compound	system	theory	remark	result
NiGe(101)/Ge(111) interface with Se substituted for Ge	impurity sheet density 1.79×10¹⁴ cm⁻²	r²SCAN	an idealized interface; this method failed its lab check	change in n-type Schottky barrier height (doped − undoped) -0.09 eV
TaPt<sub>3</sub>/SiGe(110) contact	-	r²SCAN with HSE06 band edges	this method failed its lab check	Schottky barrier to the conduction band 0.67 eV; Schottky barrier to the valence band 0.37 eV